{"formula": "(Mg, Ti)-codoped w-AlN with Mg on 8.33% and Ti on 8.33% of cation sites", "case": "(0001)-oriented film at +2% biaxial strain, single Al40Mg4Ti4N48 special quasirandom structure, monodomain", "xc": "r2SCAN", "remark": "the same calculation in r2SCAN+rVV10 missed its lab check", "d33,eff of a clamped film along the film normal [pm/V]": 9.03}
{"formula": "a single Rh adatom on W(211)", "xc": "transition-state theory on PBEsol", "remark": "the same calculation in r2SCAN+rVV10 missed its lab check on barriers; the prefactor is assumed, and may be tenfold off", "atomic exchange rate per path, adatom with surface atom, at 25 °C [s⁻¹]": 3.6e-21, "atomic exchange rate per path, adatom with surface atom, at 100 °C [s⁻¹]": 1.4e-14, "atomic exchange rate per path, adatom with surface atom, at 250 °C [s⁻¹]": 4.3e-07, "atomic exchange rate per path, adatom with surface atom, at 400 °C [s⁻¹]": 0.0062}
{"formula": "amorphous Al2O3 with 7.2 OH per nm²", "case": "reaction Mo(CO)6 → Mo(CO)5* + CO at a full inhibitor layer of (dimethylamino)dimethyl(octyl)silane (bound by SiMe2(nOct)(NMe2) + H* → SiC10H23* + C2H7N; 2.7 per nm²), less one molecule per cell,, 1.11 nm² cell", "xc": "optB88-vdW//r²SCAN+rVV10", "remark": "not checked against measurements; one patch of a glass that a learned potential made; the slab has a lower form", "energy of the adsorbed products relative to the separated reactants [eV]": 0.40}
{"formula": "wurtzite AlN", "sg": "P6_3mc", "case": "P replacing N (P_N), charge +3, spin 1/2, about C1 symmetry, nucleus: Al with 3 N at 1.83 to 1.85 Å and 1 P at 2.51 Å, 2.51 Å from the atom with the most spin", "xc": "HSE06", "remark": "a lower, rearranged state exists; the isotropic part lacks core polarization", "²⁷Al Fermi contact coupling A_iso [MHz]": -4.02, "axial part b of the aluminum-27 hyperfine interaction (A∥ = A_iso + 2b) [MHz]": 7.35}
{"formula": "gas-phase dissociative ionization e⁻ + Zr(OiPr) → Zr⁺ + OiPr + 2 e⁻", "xc": "CCSD(T)//ωB97X-D3(BJ)", "remark": "not checked against measurements; an atom's spin-orbit lowering may be too small", "thermochemical threshold at 0 K [eV]": 11.69}
{"formula": "CoSi2", "sg": "Fm-3m", "case": "Al replacing Si (Al_Si)", "xc": "r2SCAN", "defect relaxation volume (192-site supercell) [Å³]": 3.3, "nearest defect atom–Co distance [angstrom]": 2.37, "Bader charge of the Al defect atom [e]": 2.20}
{"formula": "monoclinic (P21/c) HfO2 with Gd on 3.12% of the cation sites and Ta on 3.12% of the cation sites", "case": "stress-free, one quasi-random Hf30GdTaO64 cell", "xc": "r²SCAN+rVV10", "remark": "not checked against measurements", "mean electronic dielectric constant": 4.61}
{"formula": "Cu", "sg": "Fm-3m", "case": "substitutional-interstitial Cl-N pair (Cl on the Cu site), supercell of 108 sites, d_pair = 3.25 Å, no host neighbors in common, CN(N–Cu) = 6", "xc": "RPBE on rescaled r²SCAN geometries", "remark": "not checked against measurements", "binding energy of the complex (positive if association is favoured) [eV]": 0.262}
{"formula": "gas-phase reaction [AlF3]2 → 2 AlF3", "xc": "a collision-limit estimate on CCSD(T)//PBE0-D3(BJ)", "remark": "not checked against measurements", "log10 k∞ (s⁻¹), upper bound, 200 °C": -4.6, "log10 k∞ (s⁻¹), upper bound, 300 °C": -0.7, "log10 k∞ (s⁻¹), upper bound, 400 °C": 2.1}
{"formula": "Sn(NMe2)4 adsorbed on Si(111), with one CH3 on each top Si atom", "case": "0.87 intact molecules per nm²", "xc": "HSE06-D3//r²SCAN+rVV10", "remark": "not checked against measurements", "electronic adsorption energy ΔE_ads, exothermic negative [eV]": -0.55}
{"formula": "electron-impact cracking of CHF2O gas to CHF2⁺ + O + 2e⁻", "case": "parent molecule: difluoromethoxy radical", "xc": "PBE0-D3(BJ)//ωB97X-D3(BJ)", "remark": "not checked against measurements", "thermochemical threshold at 0 K [eV]": 13.04}
{"formula": "H-saturated Ge(100)-2×1 (two H per dimer, one on each Ge)", "case": "band of the Ge-H stretch of GeH bonded to three Ge (8 modes per cell), A_cell = 1.3 nm²", "xc": "rev-vdW-DF2", "intensity-weighted band centre (harmonic) [1/cm]": 1966}
{"formula": "amorphous In-Zn-O with In:Zn = 5:1", "case": "O atom (bonded to 3 In and 1 Zn; 2.78 Å from the defect) at an O vacancy holding one H (charge +1; as H on metal; the missing O was bonded to 4 In and 1 Zn; nearest metals Zn at 1.9 Å, In at 2.4 Å, In at 2.6 Å, In at 2.8 Å and In at 2.8 Å)", "xc": "r2SCAN", "remark": "not checked against measurements; a learned potential made the glass; without the cell's charged background, about 0.2 eV higher per unit of positive charge; with the core hole its sign may differ", "initial-state ΔBE(O 1s) vs. the O mean in the defect-free film [eV]": 0.32, "initial-state O 1s core-level binding energy shift relative to the same atom in the defect-free structure [eV]": 0.42}
{"formula": "aqueous reaction Si(OH)3(CH=CH2) + HF → CH2(=CH2) + SiF(OH)3", "case": "1 molar in pure water, molecules treated as undissociated, explicit solvent omitted", "xc": "ωB97M-V/SMD//B3LYP-D4", "remark": "checked against only a few measurements; the continuum hydrates HF too weakly", "Gibbs free energy change for the reaction at 25 °C [kJ/mol]": -137.4, "electronic energy difference ΔEel (products minus reactants) [kJ/mol]": -131.2}
{"formula": "polar o-HfO2(001) (space group Pca2_1) between TaN(001) electrodes in short circuit", "case": "8 cation layers thick, TaN (NaCl structure) strained to the film's in-plane lattice, single-domain state, abrupt interfaces, polarization zero at cubic fluorite", "xc": "TASK on r²SCAN+rVV10 geometries", "remark": "not checked against measurements; the electrode is strained by up to 6.4%; an electrode reconstructed", "out-of-plane electric field Ez inside the film (negative if antiparallel to P) [MV/cm]": -4.7}
{"formula": "aqueous Ge-H bond oxidation with AcOOH as the oxidant in the Ge(GeH3)2(SiH3)-H cluster used to model SiGe", "case": "oxidation by a one-step mechanism, 1 mol dm⁻³ etchant, 3 explicit water molecules added", "xc": "PBE0-D3(BJ)/SMD//B3LYP-D4", "remark": "this method missed its lab check; the change with temperature is unreliable; B3LYP-D4 and ωB97M-V disagree, so the saddle may be misplaced; ωB97M-V's barriers for Ge and SiGe are far above those from measured etch rates", "log10 of the Eyring rate constant per bond (s⁻¹) at 80 °C and 1 M etchant": -2.2}
{"formula": "CH2CCH* → CHCCH* + H* step on the Si-terminated PtSi(011) slab (axes b < a < c)", "xc": "r²SCAN+rVV10//rev-vdW-DF2", "remark": "not checked against measurements", "ΔE_rxn (species adsorbed separately) [eV]": -0.60}
{"formula": "ferroelectric orthorhombic (Pca2_1) Hf0.5Zr0.5O2(111) sandwiched between short-circuited Ir(111) electrodes", "case": "8-cation-layer ordered-alloy film, fcc Ir coherently strained to it, single domain, atomically abrupt interfaces, cubic fluorite as the polarization reference, P pointing from layer 1 to the last layer", "xc": "r²SCAN+rVV10", "remark": "not checked against measurements", "g(EF) for cation layer 1 [per eV per cation]": 0.053, "g(EF) for cation layer 2 [per eV per cation]": 0.0031, "g(EF) for cation layer 3 [per eV per cation]": 0.00017, "g(EF) for cation layer 4 [per eV per cation]": 1.1e-05, "g(EF) for cation layer 5 [per eV per cation]": 9.8e-06, "g(EF) for cation layer 6 [per eV per cation]": 0.00020}
{"formula": "CCHCHCHCC(ads) on Mo(111)", "xc": "rev-vdW-DF2", "sum of net atomic Bader charges over the adsorbate [e]": -2.59, "ΔWF on adsorption, 1.2 nm² per adsorbate [eV]": -0.19, "largest harmonic frequency of the adsorbed species [1/cm]": 3064}
{"formula": "amorphous SiO2 with 4.1 OH groups/nm²", "case": "C atom (in C4H12NSi; bonded to 3 H and C; one of 3 alike) of the adsorbed product of the step O-H* + SiH2(NHtBu)2 → O-SiH2(NHtBu)* + tBuNH2, surface coverage 0.69 nm⁻²", "xc": "PBEsol ΔSCF on r²SCAN+rVV10 geometries", "remark": "its lab check passed, but had no case like this; one small patch, and a learned potential made the glass; the surface is metastable, as it has a lower form; the product may have lower forms", "carbon 1s ionisation energy referred to the adsorbate-free surface's vacuum level after calibration against a single measured line [eV]": 289.97}
{"formula": "hydroxylated rutile SnO2(110), with 4.7 terminal OH and 4.7 bridging OH per nm²", "case": "reaction O-H* + O-GaMe2* → (O)2GaMe* + CH4 (later ligand exchange; following O-H* + GaMe3 → O-GaMe2* + CH4; the grafted Ga is bonded to one O and one OH of the surface), 1.29 nm² cell", "xc": "rev-vdW-DF2//r²SCAN+rVV10", "remark": "not checked against measurements; other bonds change too; sensitive to the slab's thickness", "overall reaction energy, products separated [eV]": 0.52, "pre-desorption reaction energy (to adsorbed products) [eV]": 0.60, "energy cost of desorbing the gaseous product from the surface [eV]": -0.08}
{"formula": "sublimation 1/2 Zn2(C7H12NS2)4(s) → ZnC14H24N2S4(g) (C7H12NS2 has SMILES CC1CCN(C(=S)[S-])CC1)", "case": "molecular crystal, space group P-1, Z = 1 in the primitive cell", "xc": "rev-vdW-DF2", "remark": "this method missed its lab check on differences between like compounds; this functional's sublimation energies depend on the pseudopotentials", "electronic sublimation energy (no vibrational corrections) [kJ/mol]": 176.0, "ΔH_sub(298 K) estimated as ΔE_static − 2RT [kJ/mol]": 171.0}
{"formula": "gas-phase dissociative ionization e⁻ + C3H8 → nPr + H⁺ + 2 e⁻", "case": "parent molecule: propane", "xc": "ωB97M-V//ωB97X-D3(BJ)", "thermochemical threshold at 0 K [eV]": 17.74}
{"formula": "gas-phase dissociative electron attachment e⁻ + ZnMe(dmp) → Zn(dmp)⁻ (rearranged) + CH3", "case": "dmp: 3-dimethylaminopropyl", "xc": "B2GP-PLYP-D3(BJ)//ωB97X-D3(BJ)", "remark": "not checked against measurements", "thermochemical threshold at 0 K [eV]": 2.65}
{"formula": "S + Cr system (two neutral atoms in free space)", "case": "lowest-lying state found, classical elastic scattering, repulsive part of the interaction, vs. relative kinetic energy", "xc": "scalar-relativistic LDA", "remark": "not checked against measurements", "momentum-transport cross section for collisions at 100 eV [Å²]": 3.00, "momentum-transport cross section for collisions at 300 eV [Å²]": 1.82, "momentum-transport cross section for collisions at 1000 eV [Å²]": 0.889, "momentum-transport cross section for collisions at 3000 eV [Å²]": 0.404}
{"formula": "H at an interstitial site in amorphous In-Ga-Zn oxide (In:Ga:Zn = 1:2:1 at. ratio)", "case": "171-atom supercell, sample 8, EF at the CBM, referenced to ½H2", "xc": "HSE06 (relaxed in HSE06)", "remark": "a learned potential made the glass; not checked against measurements", "formation energy E^f[X^q] of the lowest-energy site, q = +1 [eV]": -1.07, "ΔEf(q = -1) at the lowest-energy site, with q = -1 limited to the hydride [eV]": -0.18}
{"formula": "pristine NiSi(010) in the Pnma setting with b as the smallest lattice parameter", "case": "O atom (bonded to H and C, and to Si of the surface) of intact adsorbed MeOH, surface coverage 0.89 nm⁻²", "xc": "RPBE ΔSCF on r²SCAN+rVV10 geometries", "remark": "not checked against measurements; the thin slab distorts; the surface is metastable, as it has a lower form", "core-level O 1s binding-energy shift (relative to O bonded to H and C in gaseous MeOH, after adding the adsorbate-free surface's work function) [eV]": -0.53}
{"formula": "gaseous SnMe3(OSiH3)", "case": "name: trimethyl(siloxo)tin", "xc": "r²SCAN-D4//ωB97X-D3(BJ)", "remark": "not checked against measurements; the ion is at best metastable; a dipole-bound anion wouldn't show in this basis", "adiabatic electron affinity EA_ad [eV]": 0.12}
{"formula": "amorphous TiO2 with 4.1 OH/nm²", "case": "pyridine adsorbed, slab cell with a surface area of 1.46 nm²", "xc": "rev-vdW-DF2//r²SCAN+rVV10", "remark": "not checked against measurements; one patch of a glass that a learned potential made", "molecular E_ads, negative for exothermic adsorption [eV]": -1.22}
{"formula": "Cl on O's site in amorphous In-Ga oxide (In:Ga = 2:1)", "case": "at an O site originally bonded to Ga at 1.85 Å, In at 2.17 Å, In at 2.18 Å, Ga at 2.23 Å", "xc": "DD-PBE0", "remark": "a learned potential made the glass; not checked against measurements; one site in one model", "energy change on filling the oxygen vacancy from ½Cl2 (charge 0 before and +1 after, Fermi level at the conduction band edge, negative if favourable) [eV]": -1.48, "energy change on filling the oxygen vacancy from ½Cl2 (charge +2 before and +1 after, Fermi level at the conduction band edge, negative if favourable) [eV]": -1.48}
{"formula": "a free-standing (010) film of 6 cation layers cut from non-polar orthorhombic (Pbcn) Hf0.5Zr0.5O2", "case": "indexed on a 4.9 × 5.7 × 5.2 Å cell, Hf and Zr in alternate planes, with 1 H2O taken up on each face per 26 Å² cell", "xc": "HSE06 on r²SCAN+rVV10 geometries", "remark": "not checked against measurements", "parent bulk phase energy with the monoclinic (P21/c) bulk set to zero [meV per cation]": 84.1}
{"formula": "Pd3B", "sg": "Pnma", "case": "r2SCAN-relaxed structure, c < a < b", "xc": "r²SCAN+SOC + Boltzmann transport with a constant mean free path", "remark": "the same calculation in r2SCAN missed its lab check", "ordinary low-field Hall coefficient RH for B ∥ a at 295 K (negative for electrons) [×10⁻¹⁰ m³/C]": 0.571, "low-field Hall coefficient R0 for H ∥ b at T = 295 K [×10⁻¹⁰ m³/C]": 0.892, "ordinary part of the weak-field Hall coefficient at 295 K for H//c (RH < 0 if electron-like) [×10⁻¹⁰ m³/C]": -5.37, "ordinary RH at 295 K (low-field limit, directional average, negative if electron-like) [×10⁻¹⁰ m³/C]": -1.30}